formula; symmetry; functional; highest NQR line (Br) [MHz]
cubic Fr2TlCuBr6 (francium thallium copper bromide); No. 225; r²SCAN+rVV10; 141